According to ωB97M-V//ωB97X-D3(BJ), the electron-attachment-induced fragmentation of vapor-phase MnO3Cl into MnO3⁻ and neutral Cl (remark: not checked against measurements; unsure, as CCSD(T) disagrees; the double hybrid and the other functionals disagree) has a thermodynamic threshold energy at 0 K of -1.69 eV.